Ni5Cu3Al4 (space group P3m1), at 5 GPa by PBEsol => average DOS within approximately ±0.4 eV of the Fermi level 0.474 states/eV per atom
Cr3Te4 (space group C2/m), spins ferromagnetic by r2SCAN (remark: doubtful: it includes the strain energy of another functional's geometry) => ΔE_f -0.43 eV per atom
InGaPAs (space group P3m1), at 4 GPa by PBE (remark: doubtful: the gap is so narrow that the bands may be crossed or inverted) => calculated minimum direct energy gap 0.131 eV
CuAsPCl (space group P3m1) by LDA => Voigt–Reuss–Hill shear modulus 19.15 GPa, Young's modulus (Voigt–Reuss–Hill average) 51.21 GPa, C11 105.5 GPa, C12 39.75 GPa, C13 35.80 GPa
Ca2TiVO6 (space group P4/mmm), at 6 GPa by PBEsol => cell length a 3.760 Å, lattice parameter c 7.538 Å, crystallographic density D_x 4.284 g/cm^3, mean nearest-neighbour distance 2.029 Å, minimum distance from Ti to its nearest neighbors 1.880 Å, distance from Ti to its farthest first-shell neighbor 1.912 Å
platinum dioxide, two-dimensional structure, -1.6% biaxial strain in its plane by PBEsol => E_strained − E_unstrained 8.946 meV/atom, average in-plane stress (tensile positive) -3.025 N/m
NaLiMg2F6 (space group Amm2, orthorhombic), at 10 GPa by MS2 => calculated E_g 8.37 eV
Li2TaNbO6 (space group R3, rhombohedral), +1% biaxial strain in the (0001) plane by HSE06@PBE => calculated minimum direct energy gap 6.001 eV
PtNi3GeSi3 (space group Pm, monoclinic), +1.5% biaxial strain in the (001) plane, other dimensions held by PBEsol => mean nearest-neighbour distance 2.322 Å, minimum distance from Pt to its nearest neighbors 2.381 Å, distance from Pt to its farthest first-shell neighbor 2.851 Å
TaRuIrCo (space group Pmmm, orthorhombic) by LDA (VWN) => calculated E_g 0.00 eV
Hf5TiN6 (space group P4/mmm, tetragonal), +1% uniaxial strain along [100] by PBEsol => lattice parameter c 13.38 Å, crystallographic density D_x 12.77 g/cm^3, mean nearest-neighbour distance 2.196 Å, minimum distance from Hf to its nearest neighbors 2.137 Å, distance from Hf to its farthest first-shell neighbor 2.287 Å, average lateral strain -0.285 %
ScInGa2O6 (space group P3m1) by SevenNet-0 (machine-learned potential) => Voigt–Reuss–Hill shear modulus 47.89 GPa, Young's modulus (Voigt–Reuss–Hill average) 131.0 GPa, C11 236.2 GPa, C12 177.5 GPa, C13 100.3 GPa, C33 258.6 GPa
YSc3GaN5 (space group I4mm) by MACE-MPA-0 (machine-learned potential) => min. optical phonon freq. at Γ (imag. as negative) -198.2 1/cm
Ag5CdGe2 (space group Pmm2) by PET-OMAD-S (machine-learned potential) => min. optical phonon freq. at Γ (imag. as negative) 46.37 1/cm
Mg2Cd2ZnHgTe6 (space group P1, triclinic) by LDA => hole effective mass (harmonic mean over directions) 0.197 m_e, total energy minus that of the C2 configuration in which 50% of pairs are unlike 0.297 meV/atom
PbF4 (space group I4/mmm) by PBE+D3(BJ) => min. optical phonon freq. at Γ (imag. as negative) 109.8 1/cm, ε_∞ (isotropic average) 2.977, orientationally averaged refractive index in the long-wavelength limit 1.726